Calculated properties

Crystal; Space group; Case; Method; Remark; Common logarithm of the vacancy content per matrix atom that puts half of the B in B–vacancy complexes at 100 °C; Common logarithm of the vacancy content per matrix atom that puts half of the B in B–vacancy complexes at 400 °C; Common logarithm of the vacancy content per matrix atom that puts half of the B in B–vacancy complexes at 800 °C
cobalt; P6₃/mmc; B at a vacancy trap site, FM; r²SCAN on rescaled RPBE geometries; "not checked against measurements; this functional tends to overestimate metals' moments"; -26.5; -15.5; -10.5
tantalum carbide; Fm-3m; B at a vacancy trap on the C sublattice; RPBE on rescaled r²SCAN geometries; not checked against measurements; -55.9; -30.7; -19.1